Simulation summary

Task: estimate the r2SCAN+rVV10 shifted to the HSE06 gap result for C12H10CoN2O6 in C2/c.
Answer: long-wavelength index of refraction 1.83, optical dielectric constant 3.35, RI at 589 nm 1.89, Δn(λ → ∞) 0.354, optical birefringence at 589 nm 0.402 and Abbe number Vd 18

Q: What does r2SCAN shifted to the HSE06 gap give for Pd2OCl2 in I41/amd?
A: The long-wavelength index of refraction is 2.31, the optical dielectric constant is 5.34, the RI at 589 nm is 2.51, the Δn(λ → ∞) is 0.207, the optical birefringence at 589 nm is 0.275 and the photon energy hν at the 1 per micron onset of direct absorption is 2.73 eV.

Q: What does r2SCAN+rVV10 shifted to the HSE06 gap give for Tl2Sr3Cl8 in C2/m, no. 12?
A: The long-wavelength index of refraction is 1.69, the optical dielectric constant is 2.87, the RI at 589 nm is 1.73, the Δn(λ → ∞) is 0.008, the optical birefringence at 589 nm is 0.009 and the Abbe number Vd is 32.

Q: What does r2SCAN+rVV10 shifted to the HSE06 gap give for C12H14N4O6Zn in P-1, no. 2?
A: The long-wavelength index of refraction is 1.71, the optical dielectric constant is 2.93, the RI at 589 nm is 1.75, the Δn(λ → ∞) is 0.387, the optical birefringence at 589 nm is 0.429 and the Abbe number Vd is 28.

Task: estimate the r2SCAN+rVV10 shifted to the HSE06 gap result for C2H10N2Nd2O16S4 in P-1, no. 2.
Answer: long-wavelength index of refraction 1.65, optical dielectric constant 2.72, RI at 589 nm 1.66, Δn(λ → ∞) 0.044, optical birefringence at 589 nm 0.046 and Abbe number Vd 74

Task: estimate the r2SCAN+rVV10 shifted to the HSE06 gap result for C8H8BF2LiN2O4 in P21/m.
Answer: long-wavelength index of refraction 1.55, optical dielectric constant 2.41, RI at 589 nm 1.57, Δn(λ → ∞) 0.211, optical birefringence at 589 nm 0.223 and Abbe number Vd 60

Task: estimate the r2SCAN shifted to the HSE06 gap+SOC result for rhombohedral AgBiSe2 in R-3m.
Answer: long-wavelength index of refraction 4.71, optical dielectric constant 22.1, RI at 589 nm 6.03, Δn(λ → ∞) 0.282, optical birefringence at 589 nm 0.380 and photon energy hν at the 1 per micron onset of direct absorption 1.01 eV

Q: What does r2SCAN+rVV10 shifted to the HSE06 gap give for C14H10Cl2N2 in P21/c, no. 14?
A: The long-wavelength index of refraction is 1.98, the optical dielectric constant is 3.92, the RI at 589 nm is 2.14, the Δn(λ → ∞) is 0.640, the optical birefringence at 589 nm is 0.853 and the Abbe number Vd is 6.2.

Task: estimate the r2SCAN shifted to the HSE06 gap+SOC result for CsLiMgPo2 in I-4m2.
Answer: long-wavelength index of refraction 2.44, optical dielectric constant 5.94, RI at 589 nm 2.73, Δn(λ → ∞) 0.013, optical birefringence at 589 nm 0.042 and photon energy hν at the 1 per micron onset of direct absorption 1.69 eV

Q: What does r2SCAN+rVV10 shifted to the HSE06 gap give for KZnAsCl6 in P312?
A: The long-wavelength index of refraction is 1.94, the optical dielectric constant is 3.75, the RI at 589 nm is 2.01, the Δn(λ → ∞) is 0.044, the optical birefringence at 589 nm is 0.053 and the Abbe number Vd is 18.

Q: What does r2SCAN shifted to the HSE06 gap give for gallium vanadate (GaVO4) in C2/m, no. 12?
A: The long-wavelength index of refraction is 2.22, the optical dielectric constant is 4.92, the RI at 589 nm is 2.32, the Δn(λ → ∞) is 0.147, the optical birefringence at 589 nm is 0.170 and the Abbe number Vd is 16.

Q: What does r2SCAN+rVV10 shifted to the HSE06 gap give for Sr4GeS5 in I4, no. 79?
A: The long-wavelength index of refraction is 2.29, the optical dielectric constant is 5.25, the RI at 589 nm is 2.42, the Δn(λ → ∞) is 0.060, the optical birefringence at 589 nm is 0.074 and the Abbe number Vd is 13.

Q: What does r2SCAN+U shifted to the HSE06 gap give for Sm3Fe5O12 in Ia-3d, no. 230 (remark: 4f levels left out)?
A: The long-wavelength index of refraction is 2.10, the optical dielectric constant is 4.42, the RI at 589 nm is 2.17, the Abbe number Vd is 20, the photon energy hν at the 1 per micron onset of direct absorption is 3.87 eV and the calculated optical absorption onset relative to Eg is 0.71 eV.

Task: estimate the r2SCAN+rVV10 shifted to the HSE06 gap result for KNH2SeO3 in P21/c, no. 14.
Answer: long-wavelength index of refraction 1.63, optical dielectric constant 2.66, RI at 589 nm 1.65, Δn(λ → ∞) 0.047, optical birefringence at 589 nm 0.049 and Abbe number Vd 56

Task: estimate the r2SCAN shifted to the HSE06 gap+SOC result for CsK2Bi in Fm-3m, no. 225.
Answer: long-wavelength index of refraction 2.87, optical dielectric constant 8.26, RI at 589 nm 3.35, photon energy hν at the 1 per micron onset of direct absorption 0.74 eV, calculated optical absorption onset relative to Eg 0.10 eV and photon energy hν at the 10 per micron onset of direct absorption 1.58 eV

Task: estimate the r2SCAN+U shifted to the HSE06 gap result for Cr2TeO6 in P42/mnm.
Answer: long-wavelength index of refraction 2.11, optical dielectric constant 4.44, RI at 589 nm 2.16, Δn(λ → ∞) 0.153, optical birefringence at 589 nm 0.164 and Abbe number Vd 30